Calculated properties

When AlScLuN3 in I4mm is calculated with PET-OMat-S (machine-learned potential), the formation energy from the elements is -1.56 eV atom⁻¹.
We ran DFT-PBEsol on AlBiY2O6 in Fm-3m (remark: doubtful: it includes the strain energy of another functional's geometry) and found that its formation energy from the elements is -2.26 eV atom⁻¹.